Compound & Symmetry & System & Method & Result \\
\hline
NbMo & Cmmm & - & DFT-PBE & Fermi-level density of states 0.610 states/eV per atom; average v$_{F}$ 7.843 10⁵ m/s; G$_{Hill}$ 73.83 GPa; E$_{Hill}$ 198.7 GPa; Poisson's ratio (Hill) 0.346; polycrystalline longitudinal elastic wave velocity v$_{l}$ 5.796 km/s \\
NbMoPt$_{2}$ & Pm & +1% isotropic strain within the (001) plane & DFT (r2SCAN) & V/N 15.9 A^3/atom \\
HfNbN$_{2}$ & P4/mmm & - & DFT-PBEsol & elastic tensor component C$_{33}$ 674.8 GPa; elastic tensor component C$_{44}$ 113.0 GPa; Poisson's ratio (Hill) 0.277; polycrystalline longitudinal elastic wave velocity v$_{l}$ 6.813 km/s; aggregate shear-wave velocity V$_{S}$ 3.785 km/s; θ$_{D}$^el 565.9 K \\
HgZnS2 & P3m1 & at 1 GPa & DFT (r2SCAN) & V/N 22.3 A^3/atom \\
LaBi$_{2}$FeO$_{6}$ & R3 & - & LAK & magnetic moment per atom 0.50 μB per atom \\
ScTlS$_{2}$ & P6$_{3}$/mmc & +2.4% isotropic strain within the (10$\bar{1}$0) plane & TPSS & directional harmonic mean hole mass ⟨1/m$_{h}$*⟩⁻¹ 0.358 m₀; E(ε) − E(0) 8.149 meV per atom; direction-averaged in-plane stress σ$_{ip}$ (positive for tension) 2.454 GPa \\
ordered MgS$_{0.625}$Se$_{0.375}$ & P3m1 & - & DFT-PBEsol & formation energy from the elements -1.34 eV atom⁻¹ \\
Ta$_{3}$VO$_{10}$ & Pm & -2% [100] uniaxial strain & DFT (r2SCAN) & E(ε) − E(0) 6.004 meV per atom; stress along the uniaxial loading direction (positive for tension) -8.056 GPa \\